Computed values

formula, space group, system, theory, remark, enthalpy of formation [eV atom⁻¹]
tetragonal ScFeBC, P4mm, -, DFT-PBEsol, -, -0.24
trigonal Y3Si2Br, P-3m1, -, DFT-PBE, doubtful: it includes the strain energy of another functional's geometry, -0.98
orthorhombic Zn3SSeTe, Imm2, -, PET-OMAD-S (machine-learned potential), -, -0.60
tetragonal ScInN2, P4/mmm, -, DFT-r2SCAN, -, -1.03
tetragonal Pb2TiSnO6, P4/mmm, -, DFT-PBEsol, doubtful: it includes the strain energy of another functional's geometry, -1.79
monoclinic YInGaP3, C2/m, -, DFT-PBEsol, -, -0.42
triclinic InAl2GaAs3Sb, P1, P1 order with 58% unlike pairs, DFT-PBEsol, doubtful: it relaxed to a cell whose proportions differ from the given one's by over 8%, -0.26
monoclinic BaSrBi4O12, P2/m, -, DFT-PBE, -, -1.38